First-principles data

1. In2GaAlS6 (space group Cm): MACE-MPA-0 (machine-learned potential) lowest zone-centre optic mode frequency (negative when imaginary) 47.64 1/cm
2. periclase (MgO), (001) plane strained biaxially by +3%: PBEsol mh* (harmonic average over directions) 0.809 m0, strain-induced change in total energy 15.08 meV atom⁻¹, average in-plane stress (σxx + σyy)/2 (tensile > 0) 8.309 GPa